## tetragonal CoCuFe2(111) slab (I4/mmm)
DFT (r2SCAN) results
workfunction: 4.40 eV

## monoclinic C3Hf2Zr2(24-1) slab (C2/c)
DFT (r2SCAN) results
workfunction: 3.42 eV

## MoNiB2 (Pnma), (101) surface, no spin
DFT (r2SCAN) results
workfunction: 4.58 eV

## Sr3Ag6Cd5 (Immm), (011) surface
DFT (r2SCAN) results
workfunction: 3.42 eV